DFT-r2SCAN predicts that O substituting for S in Ag2ZnSnS4 in I-42m (1 in 16) has a lattice parameter along the a axis of 5.429 angstrom, a lattice parameter c of 12.11 angstrom, an average distance from the impurity site to the 4 nearest atoms of 2.206 angstrom and a ΔV_atom/V_atom of -2.647 %.
DFT-r2SCAN gives Sc_Hf in monoclinic Hf2Si4Ti3 in No. 14 (substituted fraction x = 1/8) a lattice parameter along the a axis of 6.789 angstrom, a lattice parameter b of 6.785 angstrom, a lattice parameter c of 6.599 angstrom, an average distance from the impurity site to the 7 nearest atoms of 2.815 angstrom and a ΔV_atom/V_atom of 0.376 %.
DFT-r2SCAN gives Si_C in hexagonal C2SeSnV4 in No. 187 (substituted fraction x = 1/8) a lattice parameter along the a axis of 3.201 angstrom, a lattice parameter c of 11.98 angstrom, an average distance from the impurity site to the 6 nearest atoms of 2.344 angstrom and a ΔV_atom/V_atom of 3.483 %.
DFT-r2SCAN gives tetragonal AlMg3Pd12 in No. 123 a lattice parameter along the a axis of 3.930 angstrom and a lattice parameter c of 15.56 angstrom.
DFT-r2SCAN gives Ga substituting for Zn (9-fold site) in Y2PtZn5 in P21/m (1 in 20) a lattice parameter along the a axis of 4.134 angstrom, a lattice parameter b of 8.893 angstrom, a lattice parameter c of 8.277 angstrom, an average distance from the impurity site to the 9 nearest atoms of 2.779 angstrom and a ΔV_atom/V_atom of 0.104 %.
DFT-r2SCAN gives Zn substituting for Li (site 1 of 2) in Li2PbGeCl6 in R3 (1 in 6) a lattice parameter along the a axis of 6.848 angstrom, a lattice parameter c of 18.10 angstrom, an average distance from the impurity site to the 6 nearest atoms of 2.524 angstrom and a ΔV_atom/V_atom of -1.362 %.
DFT-r2SCAN gives Ga_In (site 1 of 3) in trigonal AuBiIn in No. 156 (substituted fraction x = 1/12) a lattice parameter along the a axis of 4.645 angstrom, a lattice parameter c of 12.65 angstrom, an average distance from the impurity site to the 10 nearest atoms of 3.175 angstrom and a ΔV_atom/V_atom of -0.505 %.
DFT-PBEsol gives Mn3Fe4 in C2/m a lattice parameter along the a axis of 16.12 angstrom, a lattice parameter b of 3.914 angstrom, a lattice parameter c of 2.386 angstrom, a mass density of 8.617 g/cm^3, an avg. NN distance rNN of 2.386 angstrom and a β (conventional cell) of 96.26 degrees.
DFT-r2SCAN predicts that S_Te in tetragonal AgAl3As2Te2 in No. 115 (substituted fraction x = 1/8) has a lattice parameter along the a axis of 4.108 angstrom, a lattice parameter c of 12.31 angstrom, an average distance from the impurity site to the 4 nearest atoms of 2.440 angstrom and a ΔV_atom/V_atom of -2.348 %.
r²SCAN+rVV10 predicts that Ca_Ti in monoclinic ordered Zr0.5Ti0.5Se2 in No. 10 (substituted fraction x = 1/4) has a lattice parameter along the a axis of 6.031 angstrom, a lattice parameter b of 3.753 angstrom, a lattice parameter c of 6.471 angstrom, an average distance from the impurity site to the 6 nearest atoms of 2.849 angstrom and a ΔV_atom/V_atom of 2.419 %.
DFT-r2SCAN gives tetragonal MoRhZr2 in No. 123 a lattice parameter along the a axis of 3.307 angstrom and a lattice parameter c of 6.608 angstrom.
DFT-r2SCAN predicts that rhombohedral Al3AuZr2 in No. 166 has a lattice parameter along the a axis of 5.348 angstrom and a lattice parameter c of 12.84 angstrom.